At the rev-vdW-DF2 level, the band of the antisymmetric C-H stretch of CH3 bonded to N (the lower in wavenumber of 2 such; 2 modes per cell) at the reacting site before the step (O)2Hf(NEtMe)2* + H2O → (O)2Hf(NEtMe)(OH)* + HNEtMe (earlier: Hf(NEtMe)4 binds at O-H and loses NEtMe as HNEtMe, then the grafted group loses NEtMe as HNEtMe to another O-H) on amorphous SiO2 with 4.1 OH per nm² (1.5 nm² cell) (remark: one small patch, and a learned potential made the glass) shows an average length of the bonds undergoing the stretching vibration of 1.109 Å.